{"compound": "Ca2 O6 Sn1 Ti1", "space_group": "Fm3̄m, #225", "method": "LDA", "remark": "doubtful", "hole mass (harmonic mean over directions) [m_e]": 1.052}
{"compound": "ordered Mg₀.₄Zn₀.₆O", "space_group": "Imm2, #44", "system": "under biaxial strain of +1% in the (001) plane, other dimensions fixed", "method": "PBEsol", "hole mass (harmonic mean over directions) [m_e]": 1.240, "energy relative to the unstrained cell [meV/atom]": 1.812, "mean in-plane stress, positive in tension [GPa]": 2.713}